DFT results

the surface reaction between MoOCl$_3$* and BH$_2$* giving MoOCl$_2$* and BH$_2$Cl* on molybdenum (110) was studied in harmonic transition-state theory on rev-vdW-DF2 (remark: this method missed its lab check on barriers; only an estimate, as no saddle converged), where its log10 of the site-normalized forward rate constant in s⁻¹ at unit coverages, 200 °C equals 1.0, its log10 of the site-normalized forward rate constant in s⁻¹ at unit coverages, 300 °C equals 3.0, its log10 of the site-normalized forward rate constant in s⁻¹ at unit coverages, 400 °C equals 4.5 and its log₁₀(k_−1/s⁻¹), reverse step, per site with θ = 1 for each reacting adsorbate, T = 300 °C equals 8.6. Within harmonic transition-state theory on optB88-vdW//rev-vdW-DF2, the decomposition of surface-bound SiH$_2$CH$_3$ to surface-bound CH$_3$ and SiH$_2$ on silicon-terminated TaSi$_2$(10$\bar{1}$2) (remark: the same calculation in rev-vdW-DF2 missed its lab check on barriers) is found to have a log10 of the forward rate constant in s⁻¹ at 200 °C of 2.9, a log10 of the forward rate constant in s⁻¹ at 300 °C of 4.7, a log10 of the forward rate constant in s⁻¹ at 400 °C of 6.0 and a log₁₀(k_−1/s⁻¹), reverse step, per site with θ = 1 for each reacting adsorbate, T = 300 °C of 4.8. Within harmonic transition-state theory on rev-vdW-DF2, *CH$_3$CHCH$_2$ → *CH$_3$CHCH + *H over Ru(10$\bar{1}$5) (remark: this method missed its lab check on barriers) is found to have a log10 of the forward rate constant in s⁻¹ at 200 °C of 8.5, a log10 of the forward rate constant in s⁻¹ at 300 °C of 9.3, a log10 of the forward rate constant in s⁻¹ at 400 °C of 9.9, a log₁₀(k_−1/s⁻¹), reverse step, per site with θ = 1 for each reacting adsorbate, T = 300 °C of 7.9 and a log10 of the fraction of gas-phase collisions with the surface that lead to reaction at 300 °C of 0.0. the MoSi$_2$(112) surface reaction cyclo[CH(SiH$_3$)CHCHCHCH]* → cyclo[CH(SiH$_2$)CHCHCHCH]* + H* (tetragonal crystal structure, silicon termination) was studied in harmonic transition-state theory on optB88-vdW//rev-vdW-DF2 (remark: the same calculation in rev-vdW-DF2 missed its lab check on barriers), where its log10 of the forward rate constant in s⁻¹ at 200 °C equals -0.4, its log10 of the forward rate constant in s⁻¹ at 300 °C equals 1.7, its log10 of the forward rate constant in s⁻¹ at 400 °C equals 3.2 and its log10 of the fraction of gas-phase collisions with the surface that lead to reaction at 300 °C equals -1.9. Within harmonic transition-state theory on r²SCAN+rVV10//rev-vdW-DF2, H scission step AlH$_2$(N(CH$_3$)$_3$)* → AlH(N(CH$_3$)$_3$)* + H* on the Al termination of Al$_3$Ta(110) (remark: the same calculation in rev-vdW-DF2 missed its lab check on barriers; the saddle is mainly another motion than the bond's breaking) is found to have a log10 of the forward rate constant in s⁻¹ at 200 °C of 6.0, a log10 of the forward rate constant in s⁻¹ at 300 °C of 7.4 and a log10 of the forward rate constant in s⁻¹ at 400 °C of 8.3. cyclo[CH(O)CHCH$_2$CHCHCH]* → cyclo[CCH(O)CHCH$_2$CHCH]* + H* on Ir(211) was studied in harmonic transition-state theory on optB88-vdW//rev-vdW-DF2 (remark: the same calculation in rev-vdW-DF2 missed its lab check on barriers), where its log10 of the forward rate constant in s⁻¹ at 200 °C equals 2.3, its log10 of the forward rate constant in s⁻¹ at 300 °C equals 4.2, its log10 of the forward rate constant in s⁻¹ at 400 °C equals 5.5 and its log₁₀(k_−1/s⁻¹), reverse step, per site with θ = 1 for each reacting adsorbate, T = 300 °C equals 5.1. Within harmonic transition-state theory on RPBE//rev-vdW-DF2, the dissociation of adsorbed CH$_3$OH into adsorbed CH$_2$OH and H on the Al/Co-terminated CoAl(110) surface is found to have a log10 of the forward rate constant in s⁻¹ at 200 °C of 3.8, a log10 of the forward rate constant in s⁻¹ at 300 °C of 5.2, a log10 of the forward rate constant in s⁻¹ at 400 °C of 6.1, a log₁₀(k_−1/s⁻¹), reverse step, per site with θ = 1 for each reacting adsorbate, T = 300 °C of 4.4 and a log10 of the fraction of gas-phase collisions with the surface that lead to reaction at 300 °C of -10.0. the reaction Al(CH3CH(CH2)CH3)Cl* → AlCl* + CH3CH(CH2)CH3* on Al/Sc-terminated Al3Sc(111) was studied in harmonic transition-state theory on optB88-vdW//rev-vdW-DF2 (remark: the same calculation in rev-vdW-DF2 missed its lab check on barriers), where its log10 of the forward rate constant in s⁻¹ at 200 °C equals 0.4, its log10 of the forward rate constant in s⁻¹ at 300 °C equals 2.6, its log10 of the forward rate constant in s⁻¹ at 400 °C equals 4.1 and its log₁₀(k_−1/s⁻¹), reverse step, per site with θ = 1 for each reacting adsorbate, T = 300 °C equals 6.4. the reaction CHCC* → CH* + C2* on Al/Ni-terminated NiAl(110) was studied in harmonic transition-state theory on rev-vdW-DF2 (remark: this method missed its lab check on barriers), where its log10 of the forward rate constant in s⁻¹ at 200 °C equals -0.9, its log10 of the forward rate constant in s⁻¹ at 300 °C equals 1.5, its log10 of the forward rate constant in s⁻¹ at 400 °C equals 3.2 and its log₁₀(k_−1/s⁻¹), reverse step, per site with θ = 1 for each reacting adsorbate, T = 300 °C equals 1.9. Within harmonic transition-state theory on optB88-vdW//rev-vdW-DF2, the reaction Rh(cod)* → Rh(cyclo[CCH2CH2CHCHCH2CH2CH])* + H* on Rh(211) (cod: 1,5-cyclooctadiene) (remark: the same calculation in rev-vdW-DF2 missed its lab check on barriers) is found to have a log10 of the forward rate constant in s⁻¹ at 200 °C of 10.5, a log10 of the forward rate constant in s⁻¹ at 300 °C of 10.9, a log10 of the forward rate constant in s⁻¹ at 400 °C of 11.2 and a log₁₀(k_−1/s⁻¹), reverse step, per site with θ = 1 for each reacting adsorbate, T = 300 °C of 8.9. the reaction Ti(N(CH3)2)3(Cp)* + H* → Ti(N(CH3)2)2(Cp)* + HN(CH3)2* on Si-terminated C54-TiSi2(111) was studied in harmonic transition-state theory on r²SCAN+rVV10//rev-vdW-DF2 (remark: the same calculation in rev-vdW-DF2 missed its lab check on barriers; the saddle is only one stage's, and another may be higher; DFT didn't follow the whole path), where its log10 of the site-normalized forward rate constant in s⁻¹ at unit coverages, 200 °C equals 4.8, its log10 of the site-normalized forward rate constant in s⁻¹ at unit coverages, 300 °C equals 6.5, its log10 of the site-normalized forward rate constant in s⁻¹ at unit coverages, 400 °C equals 7.6 and its log₁₀(k_−1/s⁻¹), reverse step, per site with θ = 1 for each reacting adsorbate, T = 300 °C equals 2.2. the surface reaction Rh(CH$_2$CHCH$_2$)$_2$_ads → Rh(CH$_2$CHCH$_2$)_ads + CH$_2$CHCH$_2$_ads at the Al/Rh-terminated (110) surface of RhAl was studied in harmonic transition-state theory on RPBE//rev-vdW-DF2, where its log10 of the forward rate constant in s⁻¹ at 200 °C equals 9.8, its log10 of the forward rate constant in s⁻¹ at 300 °C equals 10.6, its log10 of the forward rate constant in s⁻¹ at 400 °C equals 11.1 and its log₁₀(k_−1/s⁻¹), reverse step, per site with θ = 1 for each reacting adsorbate, T = 300 °C equals 7.1. the dissociation of adsorbed CH$_3$CHCH into adsorbed CH$_3$CCH and H on the Co/Si-terminated CoSi(100) surface was studied in harmonic transition-state theory on RPBE//rev-vdW-DF2 (remark: a much lower path may exist), where its log10 of the forward rate constant in s⁻¹ at 200 °C equals -2.9, its log10 of the forward rate constant in s⁻¹ at 300 °C equals -0.1, its log10 of the forward rate constant in s⁻¹ at 400 °C equals 1.9 and its log₁₀(k_−1/s⁻¹), reverse step, per site with θ = 1 for each reacting adsorbate, T = 300 °C equals 6.3. the reaction Co(CH2CHCH2)* → Co* + CH2CHCH2* on Si-terminated CoSi2(111) precovered with 16.1 Si per nm² (1.12 nm² cell) was studied in harmonic transition-state theory on r²SCAN+rVV10//rev-vdW-DF2 (remark: the same calculation in rev-vdW-DF2 missed its lab check on clean surfaces' barriers), where its log10 of the forward rate constant in s⁻¹ at 200 °C equals 2.5, its log10 of the forward rate constant in s⁻¹ at 300 °C equals 4.3, its log10 of the forward rate constant in s⁻¹ at 400 °C equals 5.5 and its log₁₀(k_−1/s⁻¹), reverse step, per site with θ = 1 for each reacting adsorbate, T = 300 °C equals 7.8. *CH$_3$CH$_2$I → *CH$_2$CH$_2$I + *H over Cu(111) was studied in harmonic transition-state theory on rev-vdW-DF2 (remark: this method missed its lab check on barriers; a reactant or product has no intact minimum), where its log10 of the forward rate constant in s⁻¹ at 200 °C equals -4.7, its log10 of the forward rate constant in s⁻¹ at 300 °C equals -1.7, its log10 of the forward rate constant in s⁻¹ at 400 °C equals 0.4 and its log10 of the fraction of gas-phase collisions with the surface that lead to reaction at 300 °C equals -12.2. Within harmonic transition-state theory on RPBE//rev-vdW-DF2, the reaction CH3CH* → CH3C* + H* on Si-terminated tetragonal WSi2(112) (remark: the surface itself rearranges) is found to have a log10 of the forward rate constant in s⁻¹ at 200 °C of 5.6, a log10 of the forward rate constant in s⁻¹ at 300 °C of 7.0 and a log10 of the forward rate constant in s⁻¹ at 400 °C of 7.9.